Calculated properties

ClCoHO (P63mc), spins parallel; DFT-r2SCAN; max. atomic spin moment ms 2.566 μ_B
Ba2PdRhSn4 (Amm2); PET-OMat-S (machine-learned potential); frequency of the lowest Γ-point optical mode (negative values denote imaginary frequencies) 50.58 1/cm
ordered NbReS3.5Te0.5 (Pm); HSE06+D3; d_min(Re–first shell) 2.373 Å; longest Re–neighbour distance in the first coordination sphere 2.662 Å
Hf4C2AsSe (P-6m2); PET-MAD-S 1.6 (machine-learned potential); cell volume per atom 16 Å3/atom
NbSe7TeW3 (P3m1), +3% uniaxial strain along [1-100]; r²SCAN+D3(BJ); density of states N(E) averaged over approximately EF ± 0.4 eV 0.237 states/eV per atom; total energy per atom referenced to zero strain 8.393 meV per atom; uniaxial tensile stress (negative in compression) 4.302 GPa
Fe3Ni2 (P-3m1); DFT (LDA); total magnetic moment per atom 1.2 μB/atom; vs expt.: Fe0.6Ni0.4 (alloy, Fm-3m): saturation moment per atom = 1.82 μB
CoTi (Pm-3m), -1% biaxial strain in the (110) plane; BEEF-vdW; density of states N(E) averaged over approximately EF ± 0.2 eV 0.958 states/eV per atom; mean Fermi velocity ⟨vF⟩ 3.341 10⁵ m/s; spin polarisation in the vicinity of the Fermi level 43.40 %; max. atomic spin moment ms 0.961 μ_B; total energy per atom referenced to zero strain 2.455 meV per atom; avg. in-plane stress (+ = tension) -2.641 GPa
Cd3BeS2Te2 (Pm), +1.5% biaxial strain in the (001) plane, other dimensions held; DFT-PBEsol; calculated minimum direct band gap 0.355 eV